near-interface V_Ga, fully strained (pseudomorphic) Al0.5Ga0.5N on GaN(0001), 1.6 Å deep on the Al0.5Ga0.5N side of interface 1 with Ga-polar (0001) GaN, 4 N neighbours by DFT-HSE06 (remark: one site in one model; this method missed its lab check) -> trap energy ET − EV for the -1/-2 transition, with respect to the Al0.5Ga0.5N valence band 2.06 eV, distance below the Al0.5Ga0.5N CBM of the Fermi level at which charge states -1 and -2 have equal formation energy 2.09 eV, trap energy ET − EV for the -2/-3 transition, with respect to the GaN valence band 2.16 eV, distance below the GaN CBM of the Fermi level at which charge states -2 and -3 have equal formation energy 1.05 eV, trap energy ET − EV for the -2/-3 transition, with respect to the Al0.5Ga0.5N valence band 2.48 eV, distance below the Al0.5Ga0.5N CBM of the Fermi level at which charge states -2 and -3 have equal formation energy 1.67 eV